Simulation summary

r2SCAN, of the electrons alone, at long wavelengths run on Ag3 C6 Ir1 N6 (space group Cm) finished: real part of the refractive index = 1.702, optical birefringence = 0.287
r2SCAN, of the electrons alone run on Li1 O2 Tm1 (space group I41/amd) finished: real part of the refractive index = 1.873, optical birefringence = 0.018
r2SCAN, of the electrons alone, at long wavelengths run on RbOH·H2O (space group Cm) finished: real part of the refractive index = 1.518, optical birefringence = 0.069
r2SCAN, of the electrons alone, at long wavelengths run on C1 Cl1 N1 Pb1 S1 (space group P-1) finished: real part of the refractive index = 2.132, optical birefringence = 0.524
r2SCAN, of the electrons alone, at long wavelengths run on Mg1 P2 Zn2 (space group P-3m1) finished: real part of the refractive index = 3.250, optical birefringence = 0.035
r2SCAN, of the electrons alone, at long wavelengths run on O2 S1 Sc2 (space group P63/mmc) finished: real part of the refractive index = 2.410, optical birefringence = 0.000
r2SCAN, of the electrons alone, at long wavelengths run on Ge1 O6 Sr2 Ti1 (space group P4/mmm) finished: real part of the refractive index = 2.206, optical birefringence = 0.041
r2SCAN, of the electrons alone, at long wavelengths run on Ba1 F4 Zn1 (space group I41/a) finished: real part of the refractive index = 1.498, optical birefringence = 0.003 [measured: Ba1 F4 Zn1 (Cmc21): refractive index 1.517 (at 530 nm, middle principal value)]
r2SCAN, of the electrons alone, at long wavelengths run on Ca1 P2 Se6 Sn1 (space group R3) finished: real part of the refractive index = 2.612, optical birefringence = 0.674
r2SCAN, of the electrons alone, at long wavelengths run on Ca2 O5 W1 (space group C2/c) finished: real part of the refractive index = 2.047, optical birefringence = 0.038
r2SCAN, of the electrons alone, at long wavelengths run on CuScSeS (space group P3m1) finished: real part of the refractive index = 3.140, optical birefringence = 0.082
r2SCAN, of the electrons alone, at long wavelengths run on ordered BaZr0.6Ti0.4O3 (space group R-3m) finished: real part of the refractive index = 2.235, optical birefringence = 0.002
r2SCAN, of the electrons alone, at long wavelengths run on F4 H3 Na1 (space group R32) finished: real part of the refractive index = 1.289, optical birefringence = 0.055
r2SCAN, of the electrons alone, at long wavelengths run on A-type Pr2O3 finished: real part of the refractive index = 2.104, optical birefringence = 0.034
r2SCAN, of the electrons alone, at long wavelengths run on Al1 F6 Lu1 (space group I4/m) finished: real part of the refractive index = 1.389, optical birefringence = 0.000
r2SCAN, of the electrons alone, at long wavelengths run on Li2GeF6 (space group P42/mnm) finished: real part of the refractive index = 1.434, optical birefringence = 0.013
r2SCAN, of the electrons alone, at long wavelengths run on Al2 B1 C2 O2 Sc1 (space group P-3m1) finished: real part of the refractive index = 2.152, optical birefringence = 0.093
r2SCAN, of the electrons alone, at long wavelengths run on Tl2ZnF4 (space group I4/mmm) finished: real part of the refractive index = 1.843, optical birefringence = 0.011
r2SCAN, of the electrons alone, at long wavelengths run on Cs2 F4 Hg1 (space group I4/mmm) finished: real part of the refractive index = 1.598, optical birefringence = 0.024
r2SCAN, of the electrons alone, at long wavelengths run on N3 P1 Ti1 (space group Cc) finished: real part of the refractive index = 2.385, optical birefringence = 0.371
r2SCAN, of the electrons alone, at long wavelengths run on ordered Zr0.5Ti0.5Se2 (space group P2/c) finished: real part of the refractive index = 3.960, optical birefringence = 1.498
r2SCAN, of the electrons alone run on ordered InI0.5Br0.5 (space group C2/m) finished: real part of the refractive index = 2.737, optical birefringence = 0.217
r2SCAN, of the electrons alone, at long wavelengths run on Ba1 C4 O4 (space group I4/mcm) finished: real part of the refractive index = 1.767, optical birefringence = 0.194
r2SCAN, of the electrons alone run on S3 Si2 Zn3 (space group R3m) finished: real part of the refractive index = 2.811, optical birefringence = 0.093
r2SCAN, of the electrons alone, at long wavelengths run on F6 Lu1 Na3 (space group R3) finished: real part of the refractive index = 1.385, optical birefringence = 0.005
r2SCAN, of the electrons alone, at long wavelengths run on Ba3 Nd2 O9 Y2 (space group R32) finished: real part of the refractive index = 1.990, optical birefringence = 0.019
r2SCAN, of the electrons alone run on Fe1 Se1 Si1 (space group Pmn21) finished: real part of the refractive index = 4.551, optical birefringence = 0.427
r2SCAN, of the electrons alone, at long wavelengths run on Br6 Cl2 Pb1 Sc2 (space group P2) finished: real part of the refractive index = 1.987, optical birefringence = 0.144
r2SCAN, of the electrons alone run on RbAuTe (space group Pmma) finished: real part of the refractive index = 2.402
r2SCAN, of the electrons alone, at long wavelengths run on In2AlF9 (space group P321) finished: real part of the refractive index = 1.405, optical birefringence = 0.004
r2SCAN, of the electrons alone, at long wavelengths run on ordered Na0.5Li0.5O (space group P63/mmc) finished: real part of the refractive index = 1.589, optical birefringence = 0.149
r2SCAN, of the electrons alone, at long wavelengths run on Nb2O5 (space group C2) finished: real part of the refractive index = 2.185, optical birefringence = 0.089 [measured: Nb2O5 (B, C2/c): refractive index 2.64 (at 632.8 nm)]